Calculated properties

Crystal; Case; Method; Remark; Principal ¹⁷O hyperfine value (smallest in size) [MHz]; Principal ¹⁷O hyperfine value (middle in size) [MHz]; Principal ¹⁷O hyperfine value (largest in size) [MHz]; Core-polarization part of the isotropic ¹⁷O hyperfine coupling [MHz]
MgO; S dopant on an O site, charge +3, spin 1/2, about C1 symmetry, nucleus: O with 1 S at 1.69 Å and 4 Mg at 2.08 to 2.30 Å, 1.69 Å from the atom with the most spin; HSE; this charge is never the stable one; 4.10; 8.84; -9.77; 1.75
bixbyite Y2O3; defect pair of a Ge dopant on an Y site and a N dopant on an O site, charge -1, spin 1/2, on the Y site with 6 O at a mean 2.28 Å, about C1 symmetry, nucleus: O with 3 Y at 2.19 to 2.20 Å, 2.9 Å from the atom with the most spin; HSE; this charge is never the stable one; -18.3; -18.3; -33.3; 3.73